Calculated properties

When the reaction Ge-O-H* + InMe3 → Ge-O-InMe2* + CH4 (next cycle's ligand exchange; following O-H* + GeCl4 → O-GeCl3* + HCl and then O-GeCl3* + H2O → O-GeCl2(OH)* + HCl and then O-GeCl2(OH)* + H2O → O-GeCl(OH)2* + HCl and then O-GeCl(OH)2* + H2O → O-Ge(OH)3* + HCl; the grafted Ge is bonded to one O of the surface) on α-cristobalite SiO2(101) with 4.9 single silanols per nm² (1.63 nm² cell) is calculated with RPBE//r²SCAN+rVV10 (remark: r2SCAN+rVV10 missed its lab check on barriers), the transition-state energy above the adsorbed reactants is 0.63 eV, the ETS relative to the separated reactants is 0.67 eV, the ΔE‡_rev (adsorbed products → TS) is 1.43 eV and the maximum rise in energy from any state to a later one on the full reaction and desorption profile is 0.67 eV. When the etch step (*N)SiF3 + HF(g) → *NH + SiF4(g) (HF breaking the last Si-N back bond, with a neighbouring group of the surface as the proton's relay; once the site has reacted with 2 HF; the site also has a dative bond to *NH2) on (10-10)-oriented β-Si3N4 covered by NH2 and NH species at respective areal densities of 4.5 and 4.5 per nm² (1.32 nm² cell) is calculated with HSE06-D3(BJ)//r²SCAN+rVV10 (remark: r2SCAN+rVV10 missed its lab check on barriers), the intrinsic activation barrier (referenced to the adsorbed reactants) is 1.55 eV, the barrier height relative to the separated reactants is 0.78 eV, the ΔE‡_rev (adsorbed products → TS) is 1.45 eV and the largest forward energy span between any two states of the reaction profile, including desorption is 1.55 eV.